Calculated properties

In the lab, WO3 (P21/c) shows a formation enthalpy of -838.6 kJ/mol (298 K). Calculations on WO3 (tungsten(VI) oxide) (space group #167) with r2SCAN meta-GGA yield an enthalpy of formation of -2.27 eV atom⁻¹.
Calculations on VF3 (vanadium(III) fluoride) (space group #167) (bands: r2scan, kelvin: 600) with r²SCAN+DMFT on the frontier bands at 600 K, paramagnetic yield an Eg from paramagnetic frontier-band DMFT of 4.2 eV, a paramagnetic-state persistent on-site moment (one Cartesian component) from dynamical mean-field theory on the frontier bands of 2 μ_B and an instantaneous local magnetic moment along one axis from DMFT on the frontier bands of 2 μ_B.
With HSE06 hybrid DFT, we obtain for Bi1 Sb1 Te3 (space group #160) a theoretical minimum direct band gap of 0.69 eV.
With GGA-PBE, we obtain for Sb1 Si1 Ti1 (space group #129) a net magnetic moment μ of 0.00 μB per atom.